Relaxed structures from a DFT study of these cases:
- an N vacancy with added O near the interface of Al2SiO5 on GaN(0001)
- an N vacancy near the interface of Al2SiO5 on GaN(0001)

They can include metastable forms and reference structures, such as a clean host or a free molecule. Learned potentials proposed many of the starting structures, and made any amorphous part.

A periodic cell (Al30Ga75H4N74O77Si15, charge -1), relaxed in HSE06:
275
Lattice="11.4785 0 0 -0.4415 11.47 0 0.5053 -0.5656 23.5528" pbc="T T T"
N 3.585 0.936 0.026
N 7.235 8.613 0.046
N 0.995 10.147 0.039
N 0.464 1.673 0.051
N 2.692 3.974 0.086
N 8.072 5.564 0.072
N 10.281 7.857 0.067
N 9.378 10.88 0.071
Ga 8.46 0.738 0.494
Ga 5.381 1.507 0.494
Ga 7.569 3.744 0.538
Ga 3.636 7.546 0.54
Ga 10.679 3.014 0.637
Ga 4.505 4.529 0.576
Ga 1.414 5.309 0.628
Ga 9.87 6.017 0.615
Ga 6.692 6.834 0.628
Ga 5.846 9.839 0.563
Ga 2.817 10.566 0.591
Ga 2.239 2.202 0.685
Ga 0.584 8.344 0.658
Ga 8.933 9.092 0.724
Ga -0.336 11.388 0.709
N 8.471 0.701 2.469
N 5.394 1.457 2.468
N 7.595 3.754 2.5
N 4.508 4.515 2.538
N 3.613 7.573 2.529
N 5.844 9.888 2.521
N 2.756 10.629 2.546
N 2.286 2.206 2.605
N 10.68 2.996 2.576
N 1.42 5.314 2.571
N 9.821 6.053 2.566
N 6.718 6.82 2.58
N 0.56 8.347 2.584
N 8.943 9.111 2.634
N -0.349 11.387 2.62
Ga 5.83 3.246 3.149
Ga 6.715 0.194 3.158
Ga 3.64 0.936 3.189
Ga 0.513 1.712 3.23
Ga 8.902 2.482 3.169
Ga 2.747 4.019 3.178
Ga 11.138 4.781 3.21
Ga 8.042 5.536 3.183
Ga 4.941 6.301 3.177
Ga 1.881 7.078 3.236
Ga 10.273 7.829 3.234
Ga 7.153 8.603 3.208
Ga 4.077 9.352 3.178
Ga 1.002 10.129 3.235
Ga 9.349 10.909 3.222
N 6.724 0.185 5.107
N 3.623 0.948 5.14
N 8.911 2.478 5.117
N 5.83 3.252 5.094
N 2.739 4.023 5.122
N 11.138 4.776 5.148
N 8.045 5.535 5.134
N 4.942 6.303 5.13
N 4.069 9.364 5.134
N 0.511 1.708 5.16
N 1.867 7.085 5.173
N 10.27 7.844 5.172
N 7.156 8.604 5.153
N 0.989 10.139 5.173
N 9.364 10.902 5.159
Ga 5.405 1.472 5.736
Ga 2.28 2.247 5.747
Ga 11.573 -0.076 5.829
Ga 8.481 0.701 5.786
Ga 10.673 2.995 5.778
Ga 7.585 3.748 5.771
Ga 4.506 4.517 5.773
Ga 1.426 5.295 5.791
Ga 9.813 6.053 5.778
Ga 6.705 6.809 5.769
Ga 3.642 7.584 5.808
Ga 0.556 8.364 5.837
Ga 8.925 9.112 5.795
Ga 5.825 9.875 5.793
Ga 2.754 10.627 5.822
N 8.493 0.698 7.725
N 5.403 1.471 7.658
N 2.242 2.265 7.678
N 10.672 3.001 7.72
N 7.579 3.739 7.715
N 4.495 4.506 7.719
N 1.422 5.307 7.729
N 9.823 6.058 7.714
N 6.702 6.801 7.711
N 3.645 7.584 7.746
N 8.935 9.108 7.739
N 5.824 9.868 7.738
N 11.57 -0.079 7.78
N 0.573 8.391 7.777
N 2.757 10.645 7.788
Ga 3.614 1.009 8.216
Ga 6.707 0.202 8.328
Ga 8.045 5.534 8.308
Ga 0.503 1.718 8.363
Ga 8.918 2.485 8.367
Ga 5.801 3.227 8.405
Ga 2.734 4.027 8.384
Ga 11.143 4.779 8.351
Ga 4.938 6.28 8.398
Ga 1.884 7.086 8.394
Ga 10.285 7.844 8.37
Ga 7.162 8.582 8.354
Ga 9.352 10.885 8.42
Ga 4.067 9.348 8.481
Ga 1.006 10.173 8.535
O 3.633 1.527 9.978
N 6.709 0.202 10.238
N 8.073 5.526 10.228
N 0.48 1.718 10.327
N 8.936 2.494 10.323
N 5.808 3.188 10.34
N 2.694 4.1 10.346
N 11.152 4.768 10.299
N 4.955 6.212 10.342
N 1.894 7.095 10.321
N 10.328 7.813 10.302
N 7.199 8.537 10.29
N 4.152 9.217 10.417
N 9.307 10.88 10.388
N 0.987 10.204 10.495
Ga 7.561 3.772 10.849
Ga 9.821 6.049 10.845
Ga 8.421 0.722 10.943
Ga 2.214 2.321 10.854
Ga 6.72 6.755 10.867
Ga 0.614 8.392 10.948
Ga 5.916 9.849 10.873
Ga 11.513 -0.066 11.025
Ga 5.259 1.262 11.014
Ga 10.676 3.019 10.96
Ga 4.496 4.453 11.022
Ga 1.403 5.363 10.956
Ga 8.95 9.031 10.985
Ga 3.66 7.476 11.109
Ga 3.253 10.64 11.523
H 9.07 8.739 12.488
O 6.05 10.348 12.592
O 2.225 2.079 12.698
O 7.597 3.829 12.703
O 9.785 5.679 12.695
O 6.841 6.392 12.658
O 8.353 1.085 12.823
O 5.488 1.841 12.833
O 0.935 8.154 12.776
O 11.083 0.37 12.894
O 11.096 3.152 12.874
O 4.125 4.096 12.892
O 1.151 5.451 12.861
O 3.57 6.911 12.856
O 3.397 9.787 13.211
Al 7.128 2.27 13.409
Al 0.618 1.766 13.486
Al 11.117 4.825 13.483
Al 8.19 5.423 13.491
Al 3.861 2.141 13.573
Al 2.137 6.644 13.767
Al 9.502 0.178 13.866
O 8.129 10.091 14.042
Si 6.433 10.057 14.093
Si 0.529 8.783 14.204
Al 6.314 6.995 14.252
Si 4.232 4.706 14.406
O 3.49 0.701 14.476
O 10.474 8.778 14.531
O 1.272 10.179 14.524
Si 2.88 10.59 14.472
O 8.09 7.001 14.617
O 5.951 8.612 14.597
O 5.522 5.539 14.806
Al 8.794 8.601 14.849
O 8.772 4.474 14.866
O 7.159 2.362 15.094
O 4.026 3.178 15.108
O 2.931 5.472 15.1
O 1.175 7.517 15.092
O 6.431 -0.336 15.182
O 0.828 1.736 15.162
O 11.193 5.248 15.271
O 9.759 0.738 15.453
Si 9.766 4.763 16.024
O 3.529 10.242 15.986
Al 0.1 6.765 16.426
O 8.58 9.183 16.431
Al 1.071 0.826 16.541
Si 6.679 2.427 16.573
Al 5.579 -0.377 16.676
O 5.302 1.529 16.836
Al 3.621 2.442 16.766
O 10.103 3.371 16.849
Al 2.773 5.064 16.947
Al 9.487 1.356 16.986
O 1.78 3.519 16.994
O 9.69 6.117 16.955
O 0.771 10.607 16.959
O 6.613 3.88 17.216
O 2.696 1.007 17.274
O 1.461 6.191 17.426
O 11.176 8.154 17.417
O 7.78 1.607 17.539
Al 2.643 10.672 17.488
Al 11.708 3.241 17.688
O 4.021 3.925 17.73
O 3.884 6.642 17.706
O 6.699 6.78 17.753
Si 8.126 9.692 17.835
O 6.516 10.136 17.784
O 11.301 1.391 17.863
Si 0.385 9.426 18.014
O 9.362 -0.291 18.212
Al 8.426 6.742 18.221
O 2.012 9.072 18.264
O 4.207 10.865 18.292
Si 5.31 6.914 18.538
Al 2.399 7.332 18.461
Al 5.572 4.103 18.585
O 8.429 8.445 18.836
O 11.311 4.102 19.143
Al 10.736 0.156 19.237
Al 5.442 10.078 19.243
O 11.203 10.185 19.24
O 8.831 5.318 19.268
O 4.968 8.319 19.297
Al 7.533 1.739 19.392
O 9.158 2.553 19.461
O 6.193 2.831 19.637
O 5.369 5.594 19.556
Si 9.765 4.097 19.652
O 7.105 0.09 19.987
O 2.064 6.962 20.065
O 10.682 0.914 20.888
O 5.356 10.033 21.096
O 1.739 -0.367 21.301
O 7.657 1.996 21.343
O 1.417 2.576 21.309
O 10.13 3.825 21.28
O 2.32 4.734 21.32
O 9.392 7.314 21.309
O 4.604 2.63 21.412
O 6.352 7.5 21.354
O 2.93 9.056 21.367
O 8.039 9.855 21.356
Al 9.433 2.157 21.52
Si 6.234 2.948 21.512
O 6.687 4.49 21.5
Al 5.662 5.884 21.515
O 0.281 6.032 21.479
Si 2.415 6.362 21.507
O 4.047 6.688 21.508
Al 4.607 8.443 21.532
O 0.24 8.649 21.461
Si 6.76 10.806 21.491
Al 0.46 4.242 21.586
Al 7.928 8.14 21.701
Al 0.825 0.998 21.75
Al 3.046 3.215 21.798
Si 1.521 9.599 21.82
Si 10.875 7.323 21.867
H 4.039 0.37 22.561
H 8.538 5.016 22.607
H 9.882 10.234 22.607
N 7.18 -0.33 23.256
N 9.463 1.943 23.416
N 6.31 2.702 23.412
N 2.312 6.535 23.371
N 11.687 4.182 23.515
N 5.471 5.728 23.529
N 4.628 8.748 23.495

A periodic cell (Al30Ga75H4N74O77Si15, charge -1), relaxed in HSE06:
275
Lattice="11.4785 0 0 -0.4415 11.47 0 0.5053 -0.5656 23.5528" pbc="T T T"
N 3.582 0.921 0.024
N 7.232 8.598 0.044
N 0.99 10.132 0.038
N 0.464 1.659 0.056
N 2.69 3.96 0.087
N 8.07 5.547 0.072
N 10.277 7.842 0.061
N 9.376 10.866 0.07
Ga 8.455 0.72 0.496
Ga 5.38 1.49 0.492
Ga 7.569 3.728 0.547
Ga 3.632 7.53 0.541
Ga 10.681 2.998 0.647
Ga 4.504 4.512 0.58
Ga 1.413 5.293 0.632
Ga 9.868 6.001 0.616
Ga 6.691 6.818 0.628
Ga 5.844 9.828 0.563
Ga 2.813 10.553 0.594
Ga 2.239 2.187 0.69
Ga 0.58 8.327 0.656
Ga 8.931 9.078 0.724
Ga -0.339 11.374 0.715
N 8.467 0.683 2.471
N 5.394 1.441 2.467
N 7.594 3.735 2.508
N 4.507 4.495 2.543
N 3.611 7.555 2.527
N 5.843 9.874 2.52
N 2.753 10.612 2.549
N 2.287 2.187 2.609
N 10.683 2.976 2.585
N 1.421 5.291 2.576
N 9.82 6.034 2.566
N 6.718 6.804 2.578
N 0.557 8.326 2.583
N 8.942 9.094 2.635
N -0.351 11.372 2.627
Ga 6.712 0.181 3.163
Ga 3.642 0.919 3.191
Ga 0.52 1.694 3.245
Ga 8.905 2.462 3.173
Ga 5.829 3.223 3.158
Ga 2.747 3.994 3.19
Ga 11.137 4.762 3.215
Ga 8.041 5.519 3.183
Ga 4.941 6.284 3.173
Ga 1.88 7.057 3.233
Ga 10.269 7.811 3.233
Ga 7.151 8.588 3.207
Ga 4.077 9.333 3.174
Ga 0.999 10.109 3.233
Ga 9.345 10.892 3.225
N 6.719 0.173 5.123
N 3.629 0.925 5.149
N 8.919 2.457 5.127
N 5.83 3.226 5.114
N 2.74 3.988 5.144
N 8.045 5.518 5.138
N 4.944 6.285 5.129
N 4.071 9.342 5.135
N 0.529 1.688 5.186
N 11.139 4.754 5.158
N 1.866 7.057 5.176
N 10.265 7.822 5.176
N 7.154 8.586 5.156
N 0.984 10.114 5.178
N 9.36 10.883 5.167
Ga 11.569 -0.096 5.828
Ga 8.479 0.683 5.793
Ga 5.394 1.45 5.765
Ga 2.302 2.208 5.793
Ga 10.682 2.971 5.787
Ga 7.594 3.73 5.765
Ga 4.507 4.504 5.767
Ga 1.427 5.266 5.794
Ga 9.814 6.031 5.778
Ga 6.705 6.793 5.768
Ga 3.64 7.562 5.796
Ga 0.552 8.336 5.827
Ga 8.922 9.093 5.796
Ga 5.826 9.859 5.786
Ga 2.752 10.608 5.808
N 8.49 0.68 7.745
N 5.381 1.457 7.725
N 10.688 2.971 7.739
N 7.593 3.728 7.721
N 4.498 4.507 7.722
N 1.429 5.271 7.744
N 9.825 6.033 7.723
N 6.7 6.792 7.72
N 3.64 7.56 7.745
N 5.821 9.86 7.744
N 11.56 -0.104 7.795
N 2.293 2.204 7.774
N 0.562 8.352 7.782
N 8.925 9.087 7.752
N 2.745 10.61 7.787
Ga 6.712 0.185 8.341
Ga 3.63 0.925 8.341
Ga 8.046 5.527 8.306
Ga 0.513 1.686 8.392
Ga 8.927 2.467 8.372
Ga 5.815 3.245 8.359
Ga 2.749 4.001 8.387
Ga 11.146 4.752 8.356
Ga 4.94 6.275 8.396
Ga 1.884 7.054 8.389
Ga 10.269 7.819 8.364
Ga 7.151 8.574 8.361
Ga 4.066 9.323 8.43
Ga 9.345 10.86 8.429
Ga 0.985 10.133 8.476
N 8.067 5.54 10.237
N 6.704 0.213 10.272
N 8.938 2.483 10.339
N 5.807 3.255 10.315
N 11.16 4.745 10.314
N 1.892 7.047 10.328
N 10.3 7.799 10.307
N 7.141 8.558 10.305
O 3.644 0.901 10.422
N 0.493 1.68 10.366
N 2.736 3.999 10.365
N 4.938 6.241 10.361
N 4.072 9.282 10.394
N 9.308 10.848 10.417
N 0.976 10.16 10.507
Ga 2.243 2.232 10.902
Ga 7.596 3.79 10.853
Ga 9.823 6.028 10.851
Ga 6.713 6.769 10.886
Ga 0.57 8.306 10.947
Ga 5.846 9.87 10.903
Ga 8.441 0.707 10.966
Ga 5.45 1.472 10.96
Ga 10.685 2.999 10.981
Ga 4.492 4.495 11.048
Ga 1.421 5.299 10.959
Ga 8.907 9.009 11.005
Ga 11.481 -0.075 11.069
Ga 3.64 7.493 11.113
Ga 2.791 10.495 11.174
H 9.004 8.639 12.494
O 6.013 10.344 12.613
O 7.567 3.833 12.707
O 9.788 5.671 12.705
O 6.841 6.405 12.679
O 8.337 1.091 12.843
O 5.454 1.816 12.815
O 2.229 2.082 12.755
O 0.97 8.174 12.769
O 11.071 0.377 12.929
O 11.1 3.158 12.9
O 4.151 4.151 12.93
O 1.175 5.454 12.869
O 3.564 7.058 12.899
O 3.324 10.41 12.925
Al 7.114 2.272 13.424
Al 0.603 1.774 13.527
Al 11.133 4.832 13.49
Al 8.189 5.432 13.503
Al 3.86 2.245 13.611
Al 2.14 6.658 13.786
Al 9.492 0.194 13.894
O 8.134 10.1 14.019
Si 6.449 10.078 14.1
Si 0.55 8.815 14.192
Al 6.35 7.042 14.276
Si 2.868 10.794 14.404
Si 4.267 4.768 14.452
O 10.493 8.881 14.477
O 1.334 10.197 14.46
O 8.123 7.039 14.618
O 5.946 8.647 14.624
O 3.45 0.894 14.651
O 5.548 5.606 14.844
Al 8.831 8.636 14.84
O 8.746 4.49 14.884
O 7.106 2.402 15.096
O 4.082 3.254 15.147
O 2.943 5.511 15.11
O 1.15 7.535 15.09
O 6.469 -0.291 15.171
O 0.781 1.719 15.201
O 11.188 5.248 15.271
O 9.71 0.759 15.476
O 3.55 10.286 15.864
Si 9.76 4.761 16.03
Al 0.101 6.753 16.439
O 8.621 9.237 16.413
Al 1.069 0.826 16.582
Si 6.665 2.436 16.588
Al 5.609 -0.371 16.658
O 5.3 1.52 16.846
Al 3.622 2.407 16.753
O 10.101 3.369 16.846
O 0.777 10.584 16.893
Al 9.482 1.367 17.019
O 1.772 3.51 16.964
Al 2.777 5.044 16.967
O 9.698 6.113 16.961
O 6.59 3.885 17.233
O 2.69 0.985 17.316
O 1.465 6.182 17.426
O 11.169 8.153 17.402
Al 2.659 10.645 17.41
O 7.766 1.607 17.537
Al 11.709 3.239 17.682
O 3.889 6.605 17.699
O 6.711 6.77 17.748
O 3.996 3.884 17.759
Si 8.146 9.699 17.827
O 6.535 10.131 17.768
O 11.305 1.389 17.878
Si 0.398 9.424 17.978
O 9.365 -0.283 18.232
Al 8.431 6.728 18.231
O 2.028 9.055 18.203
O 4.216 10.808 18.224
Si 5.318 6.89 18.529
Al 2.415 7.322 18.457
Al 5.548 4.075 18.607
O 8.448 8.439 18.809
O 11.313 4.097 19.134
Al 10.746 0.152 19.25
Al 5.444 10.052 19.219
O 11.239 10.198 19.205
O 8.834 5.301 19.268
O 4.965 8.3 19.264
Al 7.537 1.727 19.399
O 9.167 2.535 19.43
O 6.191 2.809 19.644
Si 9.768 4.077 19.648
O 5.37 5.579 19.554
O 7.091 0.078 19.978
O 2.062 6.954 20.057
O 10.684 0.9 20.897
O 5.349 10.01 21.073
O 1.735 -0.381 21.301
O 7.67 1.99 21.334
O 1.417 2.564 21.309
O 10.132 3.801 21.273
O 2.319 4.723 21.313
O 9.387 7.304 21.3
O 6.347 7.489 21.346
O 8.03 9.836 21.338
O 4.604 2.627 21.412
O 2.923 9.04 21.362
Al 9.439 2.138 21.539
Si 6.237 2.936 21.517
O 6.689 4.479 21.495
Al 5.66 5.871 21.52
O 0.275 6.018 21.47
Si 2.413 6.351 21.502
O 4.045 6.676 21.501
Al 4.601 8.432 21.543
O 0.232 8.638 21.453
Si 6.751 10.787 21.479
Al 0.461 4.229 21.59
Al 7.923 8.125 21.706
Al 0.83 0.987 21.758
Al 3.045 3.205 21.799
Si 1.515 9.585 21.821
Si 10.87 7.31 21.862
H 4.034 0.356 22.558
H 8.534 4.996 22.607
H 9.884 10.22 22.606
N 7.174 -0.346 23.242
N 9.464 1.927 23.425
N 6.311 2.687 23.408
N 2.308 6.52 23.364
N 11.686 4.166 23.515
N 5.469 5.713 23.527
N 4.625 8.734 23.494

A periodic cell (Al30Ga75H4N74O77Si15, net moment 1 μB), relaxed in HSE06:
275
Lattice="11.4785 0 0 -0.4415 11.47 0 0.5053 -0.5656 23.5528" pbc="T T T"
N 3.582 0.924 0.032
N 0.99 10.136 0.045
N 0.464 1.663 0.063
N 2.691 3.963 0.093
N 8.069 5.55 0.079
N 10.278 7.846 0.069
N 7.231 8.601 0.051
N 9.375 10.87 0.077
Ga 8.454 0.724 0.495
Ga 5.38 1.493 0.494
Ga 7.568 3.731 0.546
Ga 3.631 7.534 0.538
Ga 10.681 3.002 0.647
Ga 4.504 4.514 0.581
Ga 1.414 5.298 0.632
Ga 9.868 6.005 0.616
Ga 6.689 6.821 0.628
Ga 5.844 9.831 0.563
Ga 2.812 10.556 0.595
Ga 2.239 2.191 0.692
Ga 0.581 8.331 0.659
Ga 8.931 9.081 0.725
Ga -0.339 11.379 0.717
N 8.466 0.687 2.476
N 5.393 1.444 2.475
N 7.594 3.738 2.513
N 3.611 7.559 2.532
N 5.843 9.878 2.527
N 2.287 2.191 2.616
N 10.683 2.979 2.591
N 4.506 4.497 2.55
N 1.421 5.295 2.582
N 9.82 6.038 2.571
N 6.717 6.807 2.583
N 0.557 8.331 2.59
N 8.942 9.098 2.639
N 2.753 10.616 2.556
N -0.351 11.376 2.633
Ga 6.711 0.184 3.164
Ga 3.641 0.923 3.192
Ga 0.521 1.699 3.245
Ga 8.905 2.465 3.171
Ga 5.829 3.227 3.157
Ga 2.746 3.998 3.189
Ga 11.137 4.766 3.212
Ga 8.04 5.523 3.18
Ga 4.941 6.287 3.17
Ga 1.88 7.061 3.232
Ga 10.269 7.814 3.231
Ga 7.151 8.591 3.204
Ga 4.076 9.337 3.173
Ga 0.998 10.113 3.233
Ga 9.344 10.896 3.223
N 6.717 0.178 5.128
N 8.918 2.461 5.129
N 5.83 3.229 5.119
N 2.739 3.99 5.15
N 8.043 5.522 5.139
N 4.942 6.289 5.13
N 4.069 9.347 5.139
N 3.628 0.929 5.158
N 0.53 1.693 5.191
N 11.138 4.758 5.159
N 1.865 7.061 5.178
N 10.263 7.827 5.177
N 7.152 8.591 5.156
N 0.983 10.118 5.182
N 9.359 10.888 5.168
Ga 11.567 -0.093 5.823
Ga 8.479 0.688 5.789
Ga 5.394 1.454 5.763
Ga 2.301 2.212 5.792
Ga 10.68 2.976 5.782
Ga 7.594 3.735 5.761
Ga 4.507 4.509 5.764
Ga 1.426 5.271 5.789
Ga 9.812 6.035 5.773
Ga 6.704 6.797 5.763
Ga 3.639 7.565 5.792
Ga 0.55 8.339 5.822
Ga 8.92 9.097 5.791
Ga 5.825 9.863 5.783
Ga 2.751 10.611 5.805
N 8.488 0.684 7.743
N 5.38 1.461 7.729
N 10.688 2.974 7.736
N 7.593 3.731 7.719
N 4.498 4.51 7.721
N 1.429 5.273 7.74
N 9.825 6.036 7.719
N 6.699 6.795 7.717
N 3.64 7.564 7.743
N 8.923 9.091 7.747
N 5.819 9.865 7.742
N 11.559 -0.099 7.792
N 2.295 2.207 7.781
N 0.562 8.357 7.779
N 2.743 10.615 7.79
Ga 6.712 0.188 8.338
Ga 3.632 0.928 8.322
Ga 8.046 5.532 8.302
Ga 0.509 1.691 8.384
Ga 8.927 2.471 8.369
Ga 5.817 3.252 8.355
Ga 2.749 4.01 8.383
Ga 11.145 4.757 8.351
Ga 4.941 6.28 8.393
Ga 1.883 7.057 8.382
Ga 10.267 7.822 8.356
Ga 7.149 8.576 8.355
Ga 4.067 9.324 8.425
Ga 9.342 10.863 8.421
Ga 0.98 10.136 8.466
N 8.066 5.542 10.231
N 6.696 0.217 10.267
N 8.939 2.485 10.335
N 5.801 3.259 10.31
N 11.161 4.749 10.306
N 1.89 7.051 10.319
N 10.298 7.805 10.297
N 7.135 8.562 10.298
O 3.64 0.919 10.395
N 0.496 1.683 10.355
N 2.739 4.004 10.36
N 4.937 6.248 10.357
N 4.066 9.293 10.387
N 9.302 10.852 10.406
N 0.974 10.172 10.493
Ga 9.823 6.032 10.846
Ga 2.236 2.245 10.896
Ga 7.596 3.793 10.852
Ga 6.715 6.773 10.886
Ga 0.566 8.31 10.939
Ga 5.844 9.872 10.903
Ga 8.437 0.71 10.963
Ga 5.452 1.478 10.955
Ga 10.686 3.004 10.976
Ga 1.419 5.305 10.957
Ga 8.902 9.011 10.999
Ga 11.473 -0.068 11.059
Ga 4.494 4.505 11.051
Ga 3.634 7.498 11.107
Ga 2.781 10.497 11.161
H 9.002 8.64 12.484
O 6.008 10.348 12.61
O 2.239 2.063 12.738
O 7.564 3.832 12.701
O 9.79 5.666 12.694
O 6.846 6.407 12.674
O 0.965 8.192 12.749
O 8.337 1.09 12.834
O 5.449 1.817 12.802
O 11.073 0.38 12.91
O 11.114 3.158 12.883
O 4.15 4.153 12.924
O 1.176 5.457 12.861
O 3.557 7.068 12.888
O 3.317 10.477 12.899
Al 7.114 2.27 13.423
Al 0.608 1.771 13.521
Al 11.134 4.832 13.489
Al 8.194 5.434 13.502
Al 3.862 2.247 13.613
Al 2.149 6.649 13.791
Al 9.493 0.192 13.89
O 8.138 10.098 14.006
Si 6.453 10.079 14.096
Si 0.553 8.818 14.18
Al 6.359 7.044 14.276
O 1.343 10.197 14.442
Si 2.868 10.81 14.398
Si 4.276 4.767 14.452
O 10.496 8.889 14.464
O 8.131 7.04 14.611
O 5.948 8.648 14.616
O 3.449 0.908 14.661
O 5.558 5.605 14.834
Al 8.837 8.639 14.84
O 8.764 4.485 14.872
O 7.105 2.407 15.092
O 4.092 3.256 15.143
O 2.95 5.512 15.104
O 1.151 7.536 15.072
O 6.476 -0.288 15.164
O 0.789 1.717 15.19
O 11.195 5.25 15.264
O 9.714 0.768 15.464
O 3.556 10.291 15.847
Si 9.768 4.761 16.028
Al 0.103 6.758 16.434
O 8.62 9.248 16.406
Al 1.079 0.839 16.583
Si 6.674 2.44 16.588
Al 5.621 -0.371 16.656
O 5.311 1.52 16.844
Al 3.637 2.404 16.753
O 10.107 3.374 16.849
O 0.784 10.592 16.88
Al 9.491 1.363 17.016
O 1.77 3.514 16.966
Al 2.779 5.045 16.972
O 9.701 6.115 16.955
O 6.596 3.889 17.233
O 2.7 0.989 17.316
O 1.467 6.188 17.419
O 11.17 8.164 17.383
Al 2.665 10.646 17.399
O 7.777 1.614 17.537
Al 11.71 3.247 17.693
O 3.891 6.605 17.698
O 6.712 6.772 17.746
O 4.002 3.884 17.755
Si 8.151 9.703 17.824
O 6.54 10.136 17.766
O 11.309 1.395 17.876
Si 0.403 9.431 17.965
O 9.373 -0.279 18.227
Al 8.434 6.731 18.229
O 2.032 9.058 18.19
O 4.221 10.805 18.214
Si 5.32 6.892 18.528
Al 2.418 7.327 18.453
Al 5.552 4.079 18.607
O 8.453 8.443 18.804
O 11.316 4.103 19.147
Al 5.447 10.054 19.217
O 11.25 10.203 19.197
Al 10.753 0.154 19.25
O 8.837 5.308 19.268
O 4.967 8.301 19.266
Al 7.539 1.73 19.401
O 9.166 2.542 19.447
O 6.192 2.812 19.646
O 5.372 5.583 19.556
Si 9.768 4.086 19.656
O 7.097 0.079 19.979
O 2.066 6.96 20.054
O 10.686 0.903 20.899
O 5.348 10.014 21.075
O 1.737 -0.376 21.309
O 7.666 1.988 21.342
O 1.416 2.568 21.318
O 10.131 3.812 21.283
O 2.32 4.726 21.318
O 9.388 7.302 21.309
O 8.031 9.838 21.347
O 4.605 2.624 21.419
O 6.345 7.491 21.354
O 2.921 9.042 21.371
Al 9.438 2.144 21.535
Si 6.236 2.937 21.518
O 6.686 4.481 21.503
Al 5.656 5.873 21.518
O 0.292 6.03 21.482
Si 2.405 6.356 21.502
O 4.041 6.68 21.509
Al 4.6 8.434 21.543
O 0.229 8.647 21.461
Si 6.752 10.789 21.48
Al 0.463 4.233 21.59
Al 7.923 8.126 21.709
Al 0.83 0.991 21.762
Al 3.046 3.208 21.802
Si 1.515 9.59 21.826
Si 10.872 7.316 21.868
H 4.035 0.361 22.567
H 8.534 4.998 22.613
H 9.884 10.224 22.613
N 7.174 -0.345 23.249
N 9.464 1.931 23.428
N 6.311 2.689 23.417
N 2.309 6.523 23.374
N 11.686 4.171 23.522
N 5.468 5.715 23.534
N 4.624 8.739 23.501
